Computed values

r2SCAN with HSE06 band edges gives a P antisite on the Zn site in chalcopyrite ZnSiP2 in I-42d (growth conditions giving the lowest defect formation energy) a defect formation energy at the valence band maximum (q = +3) of 0.23 eV, a defect formation energy at the valence band maximum (q = +2) of 0.39 eV, a defect formation energy at the valence band maximum (q = +1) of 0.99 eV, a defect formation energy at the valence band maximum (q = 0) of 2.30 eV and a defect formation energy at the valence band maximum (q = -1) of 3.89 eV.
r2SCAN with HSE06 band edges gives a Na self-interstitial in B1 Na3 P2 in P2_1/c (growth conditions giving the lowest defect formation energy) (remark: further charges may be stable) a defect formation energy at the valence band maximum (q = +1) of -0.92 eV and a defect formation energy at the valence band maximum (q = -1) of 4.13 eV.
r2SCAN+rVV10 with HSE06 band edges predicts that a Te antisite on the Zn site in Se2 Te1 Zn3 in Cc (Wyck. 4a, frac. coords. 0.03 0.41 0.02, most defect-favoring growth limit) has a defect formation energy at the valence band maximum (q = +2) of 1.17 eV, a defect formation energy at the valence band maximum (q = +1) of 1.49 eV, a defect formation energy at the valence band maximum (q = 0) of 2.44 eV, a defect formation energy at the valence band maximum (q = -1) of 3.95 eV and a defect formation energy at the valence band maximum (q = -2) of 5.87 eV.
r2SCAN+rVV10 with HSE06 band edges gives a Se vacancy in Bi1 In1 Se3 in R3m (Wyck. 3a, frac. coords. 0 0 0.82, most defect-favoring growth limit) (remark: further charges may be stable) a defect formation energy at the valence band maximum (q = +2) of -0.14 eV and a defect formation energy at the valence band maximum (q = 0) of 1.57 eV.